Computed values

1. Ir(111) slab with a single Br-for-Ir substitution at 4.4 Å depth: rev-vdW-DF2 Δz of Br from the topmost clean-surface atoms (positive outward) -4.43 Å, off-site relaxation distance of bromine 0.26 Å, shortest Br–Ir distance 2.57 Å, Bader charge of the bromine atom 0.05 e, largest host-lattice atomic displacement u$_{max}$ 0.12 Å
2. single Br-for-Si substitution in the terminating Si plane of ZrSi$_{2}$(021), axes c < a < b, Br relaxes off the site: rev-vdW-DF2 Δz of Br from the topmost clean-surface atoms (positive outward) 1.05 Å, off-site relaxation distance of bromine 1.95 Å, shortest Br–Zr distance 2.76 Å, Bader charge of the bromine atom -0.62 e, largest host-lattice atomic displacement u$_{max}$ 0.20 Å
3. one bromine atom incorporated on the ruthenium sublattice of RuAl at 1.3 Å below the aluminum-terminated (100) face: rev-vdW-DF2 (remark: metastable, as the impurity lies over 1 eV lower away from the site) Δz of Br from the topmost clean-surface atoms (positive outward) -1.49 Å, off-site relaxation distance of bromine 0.47 Å, shortest Br–Al distance 2.49 Å, shortest Br–Ru distance 2.59 Å, Bader charge of the bromine atom -0.80 e, largest host-lattice atomic displacement u$_{max}$ 0.50 Å
4. Br in place of one N atom in the top plane of the TiN(100) surface, Br relaxes off the site: rev-vdW-DF2 Δz of Br from the topmost clean-surface atoms (positive outward) 1.69 Å, off-site relaxation distance of bromine 1.69 Å, shortest Br–Ti distance 2.88 Å, shortest Br–N distance 3.42 Å, Bader charge of the bromine atom -0.70 e, largest host-lattice atomic displacement u$_{max}$ 0.13 Å
5. substitutional Br at the Rh site 2.3 Å below the Al/Rh-terminated RhAl(110) surface: rev-vdW-DF2 (remark: metastable, as the impurity lies over 1 eV lower away from the site) Δz of Br from the topmost clean-surface atoms (positive outward) -1.62 Å, off-site relaxation distance of bromine 0.64 Å, shortest Br–Rh distance 2.62 Å, shortest Br–Al distance 2.72 Å, Bader charge of the bromine atom -0.77 e, largest host-lattice atomic displacement u$_{max}$ 0.58 Å
6. Al-terminated Al$_{3}$Ta(110) surface with one Al atom at 4.0 Å depth replaced by Br: rev-vdW-DF2 Δz of Br from the topmost clean-surface atoms (positive outward) -3.87 Å, off-site relaxation distance of bromine 0.10 Å, shortest Br–Ta distance 2.61 Å, shortest Br–Al distance 2.92 Å, Bader charge of the bromine atom -0.91 e, largest host-lattice atomic displacement u$_{max}$ 0.10 Å
7. Al(111) slab with a single Br-for-Al substitution at 2.4 Å depth, relaxed Br position: off-site: rev-vdW-DF2 (remark: a whole plane shifted sideways, so it may depend on the slab's size) Δz of Br from the topmost clean-surface atoms (positive outward) -1.54 Å, off-site relaxation distance of bromine 1.02 Å, shortest Br–Al distance 2.59 Å, Bader charge of the bromine atom -0.99 e, largest host-lattice atomic displacement u$_{max}$ 1.03 Å
8. Br in place of one Si atom 2.3 Å below the Mo/Si-terminated tetragonal MoSi2(110) surface: rev-vdW-DF2 Δz of Br from the topmost clean-surface atoms (positive outward) -2.17 Å, off-site relaxation distance of bromine 0.09 Å, shortest Br–Mo distance 2.47 Å, shortest Br–Si distance 2.74 Å, Bader charge of the bromine atom -0.51 e, largest host-lattice atomic displacement u$_{max}$ 0.37 Å
9. Br in place of one Sc atom 0.2 Å below the Al/Sc-terminated Al3Sc(111) surface, Br relaxes off the site: rev-vdW-DF2 Δz of Br from the topmost clean-surface atoms (positive outward) 1.61 Å, off-site relaxation distance of bromine 2.37 Å, shortest Br–Al distance 2.56 Å, Bader charge of the bromine atom -0.82 e, largest host-lattice atomic displacement u$_{max}$ 0.22 Å
10. Rh(100) slab with a single Br-for-Rh substitution at 3.7 Å depth: rev-vdW-DF2 Δz of Br from the topmost clean-surface atoms (positive outward) -3.51 Å, off-site relaxation distance of bromine 0.22 Å, shortest Br–Rh distance 2.63 Å, Bader charge of the bromine atom -0.10 e, largest host-lattice atomic displacement u$_{max}$ 0.10 Å
11. single Br-for-W substitution 5.1 Å under the terminating Si plane of tetragonal WSi$_{2}$(112): rev-vdW-DF2 (remark: metastable, as a structure with a displaced host atom lies lower) Δz of Br from the topmost clean-surface atoms (positive outward) -5.08 Å, off-site relaxation distance of bromine 0.80 Å, shortest Br–Si distance 2.42 Å, shortest Br–W distance 2.70 Å, Bader charge of the bromine atom -0.76 e, largest host-lattice atomic displacement u$_{max}$ 0.49 Å
12. Br in place of one Si atom 1.4 Å below the Si-terminated MnP-type RhSi(011) surface, axes b < a < c: rev-vdW-DF2 (remark: metastable, as the impurity lies over 1 eV lower away from the site) Δz of Br from the topmost clean-surface atoms (positive outward) -1.26 Å, off-site relaxation distance of bromine 0.23 Å, shortest Br–Rh distance 2.48 Å, shortest Br–Si distance 2.79 Å, Bader charge of the bromine atom -0.23 e, largest host-lattice atomic displacement u$_{max}$ 0.39 Å
13. Sc-terminated ScSi(010) surface with one Sc atom at 4.8 Å depth replaced by Br, axes c < a < b, Br relaxes off the site: rev-vdW-DF2 (remark: run without spin, though it may be magnetic; metastable, as a structure with a displaced host atom lies lower) Δz of Br from the topmost clean-surface atoms (positive outward) -3.90 Å, off-site relaxation distance of bromine 0.92 Å, shortest Br–Si distance 2.48 Å, shortest Br–Sc distance 2.92 Å, Bader charge of the bromine atom -0.75 e, largest host-lattice atomic displacement u$_{max}$ 0.66 Å
14. Si-terminated IrSi(011) surface with one Si atom at 4.5 Å depth replaced by Br, lattice constants ordered b < a < c: rev-vdW-DF2 (remark: a whole plane shifted sideways, so it may depend on the slab's size) Δz of Br from the topmost clean-surface atoms (positive outward) -4.40 Å, off-site relaxation distance of bromine 0.36 Å, shortest Br–Ir distance 2.55 Å, shortest Br–Si distance 3.00 Å, Bader charge of the bromine atom -0.10 e, largest host-lattice atomic displacement u$_{max}$ 0.58 Å
15. Al/Co-terminated (110) face of CoAl with one bromine atom substituted at a top-layer aluminum site, relaxed Br position: off-site: rev-vdW-DF2 Δz of Br from the topmost clean-surface atoms (positive outward) 1.50 Å, off-site relaxation distance of bromine 1.84 Å, shortest Br–Co distance 2.36 Å, Bader charge of the bromine atom -0.39 e, largest host-lattice atomic displacement u$_{max}$ 0.14 Å